| formula | space group | experiment | method | remark | formation energy from the elements [eV/atom] |
|---|---|---|---|---|---|
| Sc2Ti2Ni8Al3Ga | Cm | - | DFT-r2SCAN | - | -0.57 |
| BiVO4 | C2 | - | AM05 | doubtful: it includes the strain energy of another functional's geometry | -1.91 |
| orthorhombic MgScZn3 | No. 63 | - | OFR2 | doubtful: it includes the strain energy of another functional's geometry | -0.27 |
| monoclinic VFe2Pd2Pt4 | No. 8 | - | BEEF-vdW | doubtful: it includes the strain energy of another functional's geometry | -0.28 |
| monoclinic Pt3TeS2Se3 | No. 8 | - | PET-MAD-S 1.6 (machine-learned potential) | doubtful: it includes the strain energy of another functional's geometry | -0.44 |
| Hf3Zr3RuS | P1 | - | r2SCAN+SOC | doubtful: it includes the strain energy of another functional's geometry | -0.49 |
| MgMnSi | P4/nmm | - | DFT-PBEsol | - | -0.27 |
| tetragonal Pd9Sn2Bi | No. 123 | - | DFT-PBEsol | - | -0.45 |
| orthorhombic Ga3Al2P5 | No. 44 | - | DFT-PBEsol | - | -0.47 |
| Ni8InSn2 | Immm | - | DFT-HSE06 | doubtful: it includes the strain energy of another functional's geometry | -0.07 |
| rutile MoO2 | - | formation enthalpy -130 kcal/mol (tetragonal, TiO2 type, 298 K) | DFT-HSE06 | doubtful: it includes the strain energy of another functional's geometry | -1.85 |
| rhombohedral CaLa2Ag2Al7 | No. 160 | - | optB88-vdW | doubtful: it includes the strain energy of another functional's geometry | -0.45 |